First-principles data

| formula | symmetry | theory | calculated minimum vertical gap between the valence and conduction bands [eV] |
|---|---|---|---|
| Rb₂BaO₄ | Ibam | DFT-r2SCAN | 3.22 |